{"formula": "AlB7N8", "sg": "P-6m2, hexagonal", "case": "3 GPa", "xc": "HSE06@PBE", "calculated bandgap energy [eV]": 3.7}
{"formula": "Ni", "sg": "Fm-3m", "case": "no spin", "xc": "r2SCAN", "remark": "doubtful", "average DOS within approximately ±0.4 eV of the Fermi level [states/eV per atom]": 2.054}
{"formula": "Ba2LaNbO6", "sg": "C2/m, monoclinic", "case": "biaxially strained by -0.75% in the (010) plane", "xc": "PBEsol", "remark": "doubtful", "mh* (harmonic average over directions) [m0]": 1.383}
{"formula": "Mn3PtZn4", "sg": "Cmmm, orthorhombic", "case": "(100)-layered antiferromagnetic order", "xc": "PBEsol", "crystallographic density Dx [g/cm3]": 9.754, "average nearest-neighbour interatomic distance [Å]": 2.617}